| formula | space group | case | method | remark | result |
|---|---|---|---|---|---|
| orthorhombic Y6Rh5Ga | Immm | (001) face, slab thickness = 7.2 Å | MACE-MPA-0 (machine-learned potential) | - | specific surface energy 1.1 J/m^2 |
| tetragonal TiMo5Pt2 | P-4m2 | Ti-site W (W_Ti), sublattice concentration 1/4 | OFR2 | - | DOS within ~0.4 eV of EF 1.024 states/eV per atom |
| Cd3ZnS4 | Pm | - | optB88-vdW | - | calculated largest energy gap near the Fermi level 1.212 eV; calculated HOMO-LUMO energy gap ΔEHL 1.212 eV |
| YInI6 | - | neutral I-site vacancy (V_I) in a sheet, 32-atom simulation cell | r2SCAN+D3(BJ) | - | calculated HOMO-LUMO energy gap ΔEHL 0.518 eV |
| monoclinic Cd7HgSe7Te | Cm | neutral Cd-site vacancy (V_Cd) (site 2 of 7), 32-atom simulation cell | r2SCAN | - | calculated largest energy gap near the Fermi level 0.831 eV; calculated HOMO-LUMO energy gap ΔEHL 0.000 eV |
| rhombohedral MgBe2Zn2S5 | R3m | (11-20) face, slab thickness = 5.5 Å | r2SCAN | - | specific surface energy 0.5 J/m^2 |
| orthorhombic Ca5Ge3O | Fmmm | Ge-site In (In_Ge) (site 3 of 3), sublattice concentration 1/12 | PBEsol | - | substitution energy E_sub 0.6 eV |
| hexagonal Ti5Ru | P63/mmc | (10-10) face, slab thickness = 4.7 Å | PBEsol | - | electron work function 3.9 eV |
| tetragonal Y3ScAg2 | P4/mmm | (110) face, slab thickness = 10.0 Å | r2SCAN | - | calculated E_gap 0.0 eV |
| La3Co2Si2N3 | I4/mmm | - | PET-OMat-S (machine-learned potential) | - | arithmetic mean of the Voigt and Reuss shear moduli 74.85 GPa; Hill Young's modulus EH 189.7 GPa; C11 211.3 GPa; C12 89.10 GPa; C13 88.92 GPa; C33 275.0 GPa |
| CrPd2Au | P4/mmm | - | r2SCAN+SOC | - | DOS within ~0.4 eV of EF 0.872 states/eV per atom; largest single-site spin moment (m_max) 3.631 μ_B; maximum absolute local orbital moment 0.026 μ_B |
| rhombohedral Pb3SnS3Se | R3m | (11-20) face, slab thickness = 6.3 Å | r2SCAN | doubtful: the cell's symmetry or starting geometry may have kept it from a lower structure | EA 3.8 eV |
| tetragonal Sr2Au | I4/mcm | neutral antisite Sr on the Au sublattice (Sr_Au), 24-atom simulation cell | HSE12s | - | DOS within ~0.4 eV of EF 0.723 states/eV per atom |
| Cd2Zn3S2Se3 | Imm2 | (100) surface, 4.0 Å film | HSE06 | - | specific surface energy 0.3 J/m^2 |
| rhombohedral Mg2Pd3Sn2 | R3m | (11-20) face, slab thickness = 11.2 Å | r2SCAN | - | electron work function 4.3 eV |
| trigonal Fe5Si | P-3m1 | (10-10) face, slab thickness = 6.8 Å | PBEsol+DMFT | - | largest screened d-shell local moment in the paramagnetic phase 2.388 μ_B; largest unscreened (instantaneous) d-shell local moment 2.656 μ_B |
| triclinic Ta5Ni4P4 | P-1 | neutral Ni-site vacancy (V_Ni), 26-atom host supercell, chemical potentials taken from the elemental phases | PBEsol | - | ΔEf 1.1 eV |
| K3Ta2PbO9 | P-3m1 | neutral Pb-on-Ta antisite, 30-atom cell | TM | - | DOS within ~0.4 eV of EF 0.595 states/eV per atom |
| rhombohedral Rh3S8 | R-3 | - | BEEF-vdW | - | DOS within ~0.4 eV of EF 0.346 states/eV per atom |
| La2RuN3 | Immm | O substituting for N (next to 2 Ru), 1 in 15 | PBEsol | - | DOS within ~0.4 eV of EF 0.627 states/eV per atom |
| rhombohedral V3PO7 | R3m | - | HISS | - | net spin moment 0.5 μB/atom |
| triclinic Sn4Si4C3Ge5 | P1 | Ge-site As (As_Ge) (site 1 of 5), sublattice concentration 1/10 | PBEsol | - | a-axis length 3.796 angstrom; lattice parameter b 8.552 angstrom; c lattice constant 10.10 angstrom; average distance from the impurity site to the 4 nearest atoms 2.538 angstrom; per-atom volume change ΔV/V0 0.100 % |
| tetragonal W2Mo | I4/mmm | (110) face, slab thickness = 11.1 Å | PBEsol | - | electron work function 4.8 eV |
| tetragonal Y2ZnIn | P4/mmm | (110) face, slab thickness = 5.1 Å | PBEsol | - | calculated E_gap 0.0 eV |